Simulation summary

Crystal  Symmetry  Theory  Electron density of states mass [m_e]  Effective density of conduction states at 300 K [per cm³]  Distance to the next conduction band [eV]  Hole mass [m_e]  Hole density of states mass [m_e]  Effective density of valence states at 300 K [per cm³]
Ta₂Ra₃O₈  R-3m, #166  r2SCAN  0.38  6e+18  1.09  6.8  16  1.7e+21
SnGe₂Br₆  P-3m1, #164  r2SCAN+rVV10  0.62  1.2e+19  0.06  5.5  9.5  7.4e+20